Calculated properties

single Si vacancy in the near-interface region of Si4O5N2 on (001)-oriented Si, 3.4 Å into the Si from interface 1 / DFT-HSE06 (remark: one site in one model; a nearby site is lower; a lower state of another sort isn't counted; this method missed its lab check) / -1/-2 trap level above the silicon valence band edge 1.13 eV
interstitial H near the interface of HfO2/SiO2 on Si(001), 0.5 Å into the amorphous SiO2 from interface 4, the lower (001) face of Si against SiO2, bonded to 1 O at charge +1, bonded to 1 Si at charge -1 / DFT-HSE06 (remark: one site in one model; its depth differs with its charge; this method missed its lab check) / +1/-1 trap level above the silicon valence band edge 0.49 eV / energy from the +1/-1 defect level up to the conduction band minimum of silicon 0.63 eV / (+1/-1) charge transition level above the VBM of amorphous HfO2 3.71 eV / (+1/-1) charge transition level below the CBM of amorphous HfO2 1.85 eV / (+1/-1) charge transition level above the VBM of amorphous SiO2 4.27 eV / (+1/-1) charge transition level below the CBM of amorphous SiO2 3.20 eV
interstitial H near the interface of SiO2 on Si(110), 3.0 Å into the amorphous SiO2 from interface 2, bonded to 1 O at charge +1, bonded to 1 Si at charge -1 / HISS (remark: one site in one model; one charge is only metastable; its depth differs with its charge; the same calculation in HSE06 missed its lab check) / +1/-1 trap level above the silicon valence band edge 1.54 eV
interstitial H near the interface of Hf0.5Zr0.5O2/SiO2 on Si(001), 0.7 Å into the amorphous SiO2 from interface 1, the upper (001) face of Si against SiO2, bonded to 2 Si at charge +1, bonded to 1 Si at charge -1 / DFT-HSE06 (remark: one site in one model; a metastable level; its rebonding leaves an atom further out short of a bond; its depth differs with its charge; this method missed its lab check) / +1/0 trap level above the silicon valence band edge 0.79 eV / energy from the +1/0 defect level up to the conduction band minimum of silicon 0.33 eV / (+1/0) charge transition level above the VBM of amorphous SiO2 4.71 eV / (+1/0) charge transition level below the CBM of amorphous SiO2 2.77 eV / (+1/0) charge transition level above the VBM of amorphous Hf0.5Zr0.5O2 3.90 eV / (+1/0) charge transition level below the CBM of amorphous Hf0.5Zr0.5O2 1.41 eV
V_N–OH complex near the Si3N4/Si(001) interface, 0.1 Å into the Si from interface 1 / DFT-HSE06 (remark: one site in one model; a metastable level; the passivant doesn't stay bonded at the defect; this method missed its lab check) / +2/+1 trap level above the silicon valence band edge 0.30 eV
HfO2/Si(001) interface with a nearby oxygen vacancy, 2.7 Å into the amorphous HfO2 from interface 1, the upper (001) face of Si against HfO2 / DFT-HSE06 (remark: one site in one model; one charge is only metastable; a nearby site is lower; a lower state of another sort isn't counted; a lower structure may be missing; this method missed its lab check) / +2/+1 trap level above the silicon valence band edge 1.63 eV / +2/0 trap level above the silicon valence band edge 1.46 eV
V_Si + 2 H near the Si2N2O/Si(001) interface, 3.5 Å into the Si from interface 1 / DFT-r2SCAN (remark: one site in one model; includes a wider rearrangement of the stack; an unsure charge correction; a broken-symmetry spin state; the same calculation in HSE06 missed its lab check) / +1/0 trap level above the silicon valence band edge 0.61 eV
Si-site vacancy close to the interface of a ZrO2/SiO2 bilayer on Si(001), 1.7 Å into the Si from interface 1, the upper (001) face of Si against SiO2, at a site bonded to 4 Si / DFT-r2SCAN (remark: one site in one model; one charge is only metastable; a nearby site is lower; a lower state of another sort isn't counted; includes a wider rearrangement of the stack; not converged with the cell's size; the same calculation in HSE06 missed its lab check) / -1/-2 trap level above the silicon valence band edge 1.40 eV
a Si vacancy near the interface of Al2O3 on Si(001), 0.2 Å into the Si from interface 1, the upper (001) face of Si against Al2O3, at a site bonded to 2 O + 2 Si / DFT-HSE06 (remark: one site in one model; one charge is only metastable; includes a wider rearrangement of the stack; the carrier is trapped on other atoms nearby; its rebonding leaves an atom further out short of a bond; not converged with the cell's size; this method missed its lab check) / -1/-2 trap level above the silicon valence band edge 1.47 eV / energy from the -1/-2 defect level up to the conduction band minimum of silicon -0.34 eV / (-1/-2) charge transition level above the VBM of amorphous Al2O3 3.65 eV / (-1/-2) charge transition level below the CBM of amorphous Al2O3 1.78 eV